1. clean AlSb(110) surface, neutral Si atom on Al's site, slab model with a 1.61 nm² lateral cell: r2SCAN+rVV10 mean bond distance from Si in the top atomic layer to neighbouring host atoms 2.59 Å, average Si–host bond length for Si in the second atomic layer 2.61 Å, bond length averaged over all bonds from a third-atomic-layer Si atom to the host lattice 2.62 Å, d̄_Si-host, fourth atomic layer 2.62 Å, mean Si-host bond distance (Si in the 6th atomic layer) 2.64 Å